Simulation summary

HfZr$_{6}$N$_{7}$ (C2/m), neutral N vacancy (site 3 of 4), 28-atom cell by HSE12s → mean density of states in a window of roughly ±0.4 eV centred on E$_{F}$ 0.284 states/eV per atom
Ni$_{4}$Ag$_{3}$In$_{3}$ (P$\bar{3}$m1) by DFT (PBEsol) → mean density of states in a window of roughly ±0.4 eV centred on E$_{F}$ 0.576 states/eV per atom
Ca$_{4}$Pd$_{2}$N (I4/mmm), P on the N site, 1 in 5 by r²SCAN+rVV10 → mean density of states in a window of roughly ±0.4 eV centred on E$_{F}$ 0.428 states/eV per atom
Fe$_{2}$Pd$_{6}$Au (Fmmm), neutral Pd vacancy (next to 2 Au, 2 Fe and 8 Pd), 27-atom cell by r²SCAN+rVV10 → mean density of states in a window of roughly ±0.4 eV centred on E$_{F}$ 0.630 states/eV per atom, spin polarisation near the Fermi level -52.80 %, net μ$_{spin}$ per cell 25.48 Bohr magnetons, largest local magnetic moment (spin contribution) 3.511 Bohr magnetons
Ta$_{2}$AlC MAX phase, Zr on the Ta site, 25% Zr by r2SCAN meta-GGA → mean density of states in a window of roughly ±0.4 eV centred on E$_{F}$ 0.315 states/eV per atom
NiAl8 (I4/mmm) by WC → mean density of states in a window of roughly ±0.4 eV centred on E$_{F}$ 0.426 states/eV per atom
Hf6HgBi2 (P-62m) by HSE06 hybrid DFT → mean density of states in a window of roughly ±0.4 eV centred on E$_{F}$ 0.420 states/eV per atom
Zr8NO3 (C2/m) by DFT-LDA → mean density of states in a window of roughly ±0.4 eV centred on E$_{F}$ 0.555 states/eV per atom
Hf$_{3}$Se$_{2}$Te$_{4}$ (P3m1) by DFT-LDA (remark: doubtful) → mean density of states in a window of roughly ±0.4 eV centred on E$_{F}$ 0.239 states/eV per atom
VW$_{3}$CN$_{3}$ (P3m1) by r2SCAN meta-GGA → mean density of states in a window of roughly ±0.4 eV centred on E$_{F}$ 0.409 states/eV per atom
ZrTiTa2Si8 (Amm2), neutral Ta vacancy, 36-atom cell by HSE12 → mean density of states in a window of roughly ±0.4 eV centred on E$_{F}$ 0.227 states/eV per atom
PtNi$_{3}$Zn$_{4}$ (Pmmm), neutral interstitial H atom, 32-atom cell by HISS → mean density of states in a window of roughly ±0.4 eV centred on E$_{F}$ 0.205 states/eV per atom